First-principles data

wurtzite GaN (P63mc), Ca on Ga's site next to interstitial Be, charge +1, atom: Be with 3 N at 1.59 to 1.67 Å and 5 Ga at 2.21 to 2.53 Å, part of the defect
functional: r2SCAN ΔSCF
remark: such values missed their lab check, which had only other elements; functionals differ on Be's initial-state shifts
initial-state contribution to the Be 1s core-level shift relative to substitutional Be on the Ga site in charge state -1: 1.82 eV
final-state component of the Be 1s CLS (vs. Be_Ga with q = -1): 0.05 eV

beta-Ga<sub>2</sub>O<sub>3</sub> (C2/m), vacancy on the O sublattice adjacent to Be incorporated on the Ga sublattice (V<sub>O</sub>–Be<sub>Ga</sub>), charge +1, on the O site with 3 Ga at 1.84 to 1.94 Å and the Ga site with 4 O at 1.84 to 1.87 Å, atom: Be with 3 O at 1.56 to 1.58 Å, part of the defect
functional: r2SCAN ΔSCF
remark: such values missed their lab check, which had only other elements; functionals differ on Be's initial-state shifts
initial-state contribution to the Be 1s core-level shift relative to substitutional Be on the Ga site in charge state -1: 0.62 eV
final-state component of the Be 1s CLS (vs. Be_Ga with q = -1): 0.19 eV